Calculated properties

Task: estimate the DFT (r2SCAN) result for substitutional Li on the Zn site at the S-core 30° Shockley partial in ZnS (space group F4̄3m) (Burgers vector 1/6⟨112⟩, line along ⟨110⟩, glide plane (111), core structure: glide set, unreconstructed, one defect per 15.2 Å of line).
Answer: nearest-neighbor distance of Li at the dislocation core, charge state +1 2.38 Å, Löwdin atomic charge of Li at the dislocation core (defect charge state +1) 0.63 e, distance r from the core center, most stable site, charge state +1 2.4 Å and percentage excess in Voronoi volume, in the pristine core, at its preferred site in charge state +1 -0.4 %